DFT results

Ta2VC3 (space group P-3m1), (01-12) surface; r²SCAN; vacuum work function: 3.81 eV
YSn2 (space group Cmcm), (111) surface; r²SCAN; vacuum work function: 3.97 eV
ThMg (space group P4/nmm), (001) surface; GGA-PBEsol; vacuum work function: 3.42 eV
Sc8CoCu2 (space group C2/m), (201) surface; r²SCAN; vacuum work function: 2.85 eV
Co2NiGe2 (space group Pmma), (013) surface; r²SCAN; vacuum work function: 4.74 eV
Mg2Pt2Ga (space group Immm), (103) surface; r²SCAN; vacuum work function: 4.11 eV
Zr3Bi2Sb (space group Cmcm), (041) surface; r²SCAN+rVV10; vacuum work function: 4.17 eV
PtAg8 (space group I4/mmm), (100) surface; r²SCAN; vacuum work function: 4.18 eV
Ti2TaC2 (space group C2/c), (11-1) surface; r²SCAN; vacuum work function: 3.61 eV
B2 FeCo (space group Pm-3m), (211) surface; r²SCAN; vacuum work function: 4.22 eV
pyrite-type osmium diselenide, (201) surface; r²SCAN; vacuum work function: 4.98 eV
Nb5W3 (space group R-3m), (11-20) surface; r²SCAN; vacuum work function: 4.59 eV
Rh2Sn (space group Pnma), (013) surface; r²SCAN+rVV10; vacuum work function: 4.80 eV
Cu4FeGe2S7 (space group C2), (101) surface; r²SCAN; vacuum work function: 5.45 eV
Ba2Al (space group C2/m), (001) surface; r²SCAN+rVV10; vacuum work function: 2.25 eV
Fe6Ga2Al (space group C2/m), (11-2) surface; r²SCAN; vacuum work function: 4.57 eV
AgSbTe (space group Pnma), (201) surface; r²SCAN; vacuum work function: 4.50 eV
Zr2V2C3 (space group C2/m), (201) surface; r²SCAN; vacuum work function: 3.71 eV
HfZr4C4 (space group C2/m), (201) surface; r²SCAN; vacuum work function: 3.18 eV
V6AlGe (space group Pm-3), (321) surface; r²SCAN; vacuum work function: 3.96 eV
Mo3Al8 (space group C2/m), (31-2) surface; r²SCAN; vacuum work function: 4.55 eV
LiY3Te4 (space group R-3m), (0001) surface; r²SCAN+rVV10; vacuum work function: 3.02 eV
Mg2Au (space group I4/mcm), (101) surface; r²SCAN; vacuum work function: 3.83 eV
HfNb2Mo (space group Immm), (103) surface; r²SCAN; vacuum work function: 3.65 eV